formula  space group  case  theory  remark  result
aqueous cleavage of the Si-C bond of Si(OH)3-CH=CH2 (a cluster model of a low-k film, as made or after a plasma) by water  -  3 further explicit waters, in pure water, direct path with no adduct  LC-ωPBE-D3(BJ)/SMD//B3LYP-D4  this method missed its lab check  Gibbs energy of the reactant complex relative to the separated reactants (25 °C) 17.5 kJ/mol; Gibbs energy of the transition state relative to the separated reactants (Si-O forms, Si-C breaks and 4 H transfers, 25 °C) 166.9 kJ/mol; Gibbs energy of the product complex relative to the separated reactants (25 °C) -72.6 kJ/mol
(La,Y):HfO2, tetragonal P42/nmc, 6.25% La plus 6.25% Y cation-site substitution with compensating vacancies on 3.12% of O sites  -  stress-free, one quasi-random Hf28La2Y2O62 cell  PBEsol  the same calculation in r2SCAN+rVV10 missed its lab check; the tetragonal cell is distorted, and is tetragonal only on average  energy relative to the polar Pca21 phase -5.2 meV per formula unit
monoclinic (P21/c) ZrO2 with Al on 12.5% and Ge on 6.25% of cation sites and compensating vacancies on 3.12% of O sites  -  stress-free, one quasi-random Zr26Al4Ge2O62 cell  r2SCAN+rVV10  -  mean Born effective charge of Al 3.30 e; mean Born effective charge of Zr 5.18 e; mean Born effective charge of Ge 4.12 e; mean Born effective charge of O -2.52 e
Zn-Zr co-doped wurtzite AlN with 8.33% Zn and 8.33% Zr on the cation sites  -  (0001) film at +2% biaxial strain, one quasi-random Al40Zn4Zr4N48 cell  LDA  the same calculation in r2SCAN+rVV10 missed its lab check  electromechanical coupling kt² 17.3 %
zircon-type HfSiO4  -  complex formed by a substitutional nitrogen impurity at the oxygen site and a hydrogen interstitial defect (N_{O}–H_{i}), charge +1, spin 1/2, about C1 symmetry, nucleus: Si with 3 O at 1.60 to 1.61 Å and 1 N at 1.75 Å, 1.75 Å from the atom with the most spin  DD-PBE0 on HSE06 geometries  this charge is never the stable one  net spin on the atom (in its Voronoi cell) -0.002 electrons
diamond cubic Si  Fd-3m  S on Si's site next to interstitial Cl, charge +1, atom: Cl with 1 Si at 2.05 Å and 1 S at 2.63 Å, part of the defect  r2SCAN ΔSCF  such values missed their lab check, which had only other elements; one k-point can split like atoms by about 0.3 eV  core-level Cl 2p binding-energy shift (relative to interstitial Cl at charge +1) -1.20 eV; initial-state part of the Cl 2p shift (relative to interstitial Cl at charge +1) -1.35 eV; final-state (screening) part of the Cl 2p shift (relative to interstitial Cl at charge +1) 0.15 eV
two-atom system of uncharged Cl and Cr in free space  -  lowest electronic state found, spin-unrestricted  scalar-relativistic r2SCAN  -  net number of unpaired spins (1.1 Å apart) 5; net number of unpaired spins (1.2 Å apart) 5; net number of unpaired spins (1.3 Å apart) 5; net number of unpaired spins (1.4 Å apart) 5; net number of unpaired spins (1.5 Å apart) 5; net number of unpaired spins (1.6 Å apart) 5
hcp Ru(0001) / D022 Al3Nb(112) junction  -  listed from the bottom up, matched at 13:3 surface cells, strained by up to 2%, each crystal's close-packed rows turned from the last one's by 21°  r2SCAN  an idealized interface  interlayer spacing (between the lower Ru and the upper Al3Nb) 2.25 Å; shortest Ru-Al distance (between the lower Ru and the upper Al3Nb) 2.46 Å; shortest Ru-Nb distance (between the lower Ru and the upper Al3Nb) 2.46 Å
CoSi2  Fm-3m  substitutional germanium impurity at the cobalt site (Ge_{Co}), rich limits set by the pure elements or spontaneous vacancies, ignoring other compounds  RPBE on r2SCAN geometries  not checked against measurements  solution energy (Co-rich, Ge from bulk Ge) 2.33 eV; solution energy (Si-rich, Ge from bulk Ge) 1.09 eV
gaseous ReO⁺  -  quintet, cation of: rhenium monoxide  PBE0-D3(BJ)//ωB97X-D3(BJ)  a ground state's spin is unsure  electronic energy of the triplet relative to the quintet 0.21 eV
amorphous SiO2 surface bearing 4.1 OH per square nanometer  -  etch step (*O)Si(OH)3 + H2O(g) → *OH + Si(OH)4(g) (H2O breaking the last Si-O back bond; once the site has reacted with 2 H2O), at the Si that starts bonded to O at 1.62, O at 1.63, O at 1.63 and O at 1.63 Å, whose 1.63 Å bond breaks, 1.45 nm² cell  r2SCAN+rVV10  one patch of a glass that a learned potential made; one site of one small amorphous model; the surface is metastable, as it has a lower form  zero-point correction to the activation barrier (from the adsorbed state) -0.08 eV; zero-point correction to the transition-state energy (relative to the separated reactants) 0.03 eV; zero-point correction to the adsorption energy before reaction 0.1 eV; zero-point correction to the reaction energy (from the separated reactants to the separated products) 0.00 eV
L12 Al3Sc  Pm-3m  Li on Al's site  RPBE  not checked against measurements  relaxation volume 1.8 Å³; slope of the formation energy with tensile biaxial strain in the (001) plane (minimum over orientations) -19 meV/%; slope of the formation energy with tensile biaxial strain in the (001) plane (maximum over orientations) -7 meV/%; slope of the formation energy with tensile strain under uniaxial stress along [100] (minimum over orientations) -12 meV/%; slope of the formation energy with tensile strain under uniaxial stress along [100] (maximum over orientations) -3 meV/%
IrO(CH2CHCH2)(ads) → Ir(CH2CHCH2)(ads) + O(ads) on the Ir(111) surface  -  -  harmonic transition-state theory on RPBE//rev-vdW-DF2  -  log10 of the forward rate constant in s⁻¹ (200 °C) 9.7; log10 of the forward rate constant in s⁻¹ (300 °C) 10.3; log10 of the forward rate constant in s⁻¹ (400 °C) 10.8; log10 of the backward rate constant in s⁻¹ (300 °C, per site at unit coverages) 6.9
amorphous Al2O3 surface bearing 7.2 OH groups per nm²  -  inhibitor layer of pyridine (bound by pyridine → pyridine*), 1.11 nm² cell  rev-vdW-DF2//r2SCAN+rVV10  r2SCAN+rVV10 missed its lab check on layers' densities and losses; one more molecule would fit; one patch of a glass that a learned potential made; the slab has a lower form  reaction energy per added molecule (from 0 to 0.9 per nm²) -1.35 eV; reaction energy per added molecule (from 0.9 to 1.8 per nm²) -0.73 eV
gas-phase reaction PH2(SiMe3) → PH2 + SiMe3  -  -  r2SCAN-D4//PBE0-D3(BJ)  -  bond dissociation enthalpy at 298 K 296.0 kJ/mol
amorphous InGaZnO4 (cooled at 3 K/ps)  -  O atom (bonded to 2 In and 1 Ga; 2.80 Å from the defect) at an O vacancy (charge +2; the missing O was bonded to 1 In, 1 Ga and 1 Zn; nearest metals Zn at 2.2 Å, Ga at 2.5 Å, In at 2.7 Å, Ga at 3.2 Å and In at 3.4 Å)  LAK on r2SCAN geometries  such values missed their lab check; a learned potential made the glass  quadrupole coupling C_Q of ¹⁷O 3.75 MHz